Relaxed structures from a DFT study of the aqueous cleavage of the Si-N bond of Si(NHSiH3)(OH)2-NHSiH3 (a cluster model of silicon nitride) by HF2⁻ with NH4⁺; 3 further explicit waters, its parts already together

They can include metastable forms and fragments. Learned potentials proposed many of the starting structures.

The reactants' complex (2 F, 21 H, 3 N, 5 O and 3 Si atoms, singlet), relaxed in B3LYP-D4 in a continuum of water:
34
pbc="F F F"
O -0.744 0.208 -1.516
Si -1.176 0.531 0.041
O -0.008 -0.014 1.075
N -2.641 -0.218 0.518
Si -2.96 -1.135 1.954
N -1.329 2.226 0.165
Si -2.56 3.106 1.009
F 0.363 -2.133 -2.077
F 2.449 -1.447 -2.765
N 2.607 0.96 0.333
O 3.521 -1.688 -0.168
O 0.894 -2.497 0.507
O 1.757 1.265 -2.38
H -0.409 -0.698 -1.735
H 0.297 -0.952 0.96
H -3.431 -0.124 -0.122
H -4.418 -1.399 2.006
H -2.552 -0.39 3.172
H -2.241 -2.436 1.973
H -0.624 2.795 -0.306
H -3.895 2.984 0.365
H -2.167 4.536 1.012
H -2.704 2.636 2.41
H 1.469 -1.784 -2.464
H 3.17 1.658 0.829
H 3.111 0.047 0.263
H 2.389 1.272 -0.639
H 1.709 0.789 0.822
H 2.713 -2.098 0.206
H 3.32 -1.636 -1.125
H 0.635 -2.529 -0.446
H 0.504 -3.281 0.923
H 2.124 0.397 -2.641
H 0.825 1.051 -2.159

The products' complex (2 F, 21 H, 3 N, 5 O and 3 Si atoms, singlet), relaxed in B3LYP-D4 in a continuum of water:
34
pbc="F F F"
O -0.105 -2.033 -0.384
Si -1.131 -1.914 0.868
O -0.438 -1.479 2.266
N -2.429 -0.891 0.46
Si -3.313 -0.704 -1.023
N -0.305 2.168 -0.131
Si -1.425 2.438 1.176
F -1.718 -3.408 1.135
F 2.332 -2.345 0.001
N 2.793 -0.114 -1.398
O 0.082 -0.111 -2.32
O 2.096 -0.765 2.113
O 2.265 1.666 0.779
H 0.892 -2.223 -0.227
H -0.418 1.313 -0.683
H -2.849 -0.423 1.266
H -3.152 0.654 -1.601
H -2.803 -1.706 -1.988
H -4.764 -0.926 -0.794
H -0.223 2.947 -0.789
H -1.143 1.477 2.266
H -1.184 3.821 1.656
H -2.859 2.313 0.802
H 0.512 -1.147 2.256
H 1.923 -0.018 -1.957
H 3.618 -0.061 -2.001
H 2.746 -1.04 -0.897
H 2.809 0.641 -0.686
H -0.069 -0.856 -1.691
H -0.243 -0.426 -3.176
H 2.177 0.136 1.722
H 2.308 -1.379 1.363
H 2.678 2.469 1.128
H 1.342 1.927 0.489

An intermediate (2 F, 21 H, 3 N, 5 O and 3 Si atoms, singlet), relaxed in B3LYP-D4 in a continuum of water:
34
pbc="F F F"
O 0.192 1.127 -0.325
Si 0.13 -0.188 -1.344
O 0.407 0.155 -2.956
N 2.131 -0.37 -1.196
Si 3.068 1.16 -1.291
N -0.067 -1.788 -0.728
Si -1.535 -2.697 -0.632
F -1.595 -0.065 -1.576
F 0.776 0.607 2.099
N -1.703 -0.112 2.586
O -1.565 3.178 -0.097
O -3.191 0.974 0.43
O 2.494 -1.267 1.57
H 0.465 0.951 0.627
H -0.401 0.318 -3.464
H 2.349 -0.808 -0.278
H 4.437 0.82 -1.747
H 2.439 2.087 -2.249
H 3.12 1.733 0.068
H 0.76 -2.296 -0.421
H -2.193 -2.896 -1.949
H -2.541 -2.102 0.284
H -1.173 -4.037 -0.096
H -2.031 0.249 3.488
H -2.295 0.282 1.815
H -1.792 -1.133 2.59
H -2.781 1.866 0.358
H -0.686 0.161 2.432
H -1.245 3.721 0.639
H -0.878 2.471 -0.214
H 2.448 -1.038 -1.907
H -2.755 0.489 -0.299
H 3.351 -1.005 1.937
H 1.861 -0.548 1.847

An intermediate (2 F, 21 H, 3 N, 5 O and 3 Si atoms, singlet), relaxed in B3LYP-D4 in a continuum of water:
34
pbc="F F F"
O 0.561 -1.388 -0.882
Si -0.747 -1.18 0.165
O -1.804 0.053 -0.205
N -0.937 -2.108 1.608
Si -1.813 -3.593 1.757
N 0.495 0.082 1.128
Si 2.18 -0.5 1.387
F -1.695 -2.301 -0.716
F 0.896 2.531 -0.26
N 0.794 1.046 -2.453
O 3.12 3.233 0.932
O -2.044 0.824 -2.831
O -1.558 2.664 0.562
H 0.43 -2.094 -1.532
H -1.696 0.967 0.156
H 1.45 1.259 -3.209
H -1.684 -4.023 3.176
H -3.261 -3.463 1.454
H -1.271 -4.68 0.902
H 0.574 0.972 0.595
H 2.169 -1.958 1.609
H 2.977 -0.124 0.206
H 2.703 0.182 2.593
H 0.065 0.359 2.018
H 0.971 0.104 -2.065
H 0.888 1.736 -1.658
H -0.186 1.056 -2.801
H -0.529 -1.775 2.478
H 2.287 2.962 0.463
H 3.809 2.665 0.558
H -2.342 0.096 -3.397
H -2.064 0.462 -1.912
H -2.111 3.177 -0.047
H -0.628 2.757 0.219

An intermediate (2 F, 21 H, 3 N, 5 O and 3 Si atoms, singlet), relaxed in B3LYP-D4 in a continuum of water:
34
pbc="F F F"
O 1.194 0.244 2.308
Si 0.34 0.785 0.859
O -1.036 -0.166 1.181
N 0.306 2.464 1.304
Si -0.443 3.761 0.453
N 1.588 0.085 -0.17
Si 1.819 0.474 -1.847
F -0.513 1.257 -0.652
F -0.696 -3.621 -1.089
N -2.465 -1.467 -0.793
O 1.176 -2.439 2.67
O 1.207 -2.706 -0.005
O -2.2 0.693 -2.68
H 0.863 0.628 3.132
H -0.952 -0.7 1.983
H 0.783 2.72 2.166
H -0.252 4.987 1.277
H 0.146 4.038 -0.884
H -1.907 3.585 0.26
H 2.462 -0.086 0.33
H 0.802 -0.175 -2.71
H 1.832 1.927 -2.152
H 3.149 -0.073 -2.231
H 0.147 -3.213 -0.589
H -1.921 -2.321 -1.017
H -3.42 -1.722 -0.523
H -1.982 -0.968 -0.003
H -2.488 -0.826 -1.612
H 1.238 -1.446 2.602
H 1.995 -2.72 3.106
H 1.277 -1.724 -0.165
H 1.176 -2.769 0.99
H -1.539 0.999 -2.022
H -1.682 0.493 -3.475
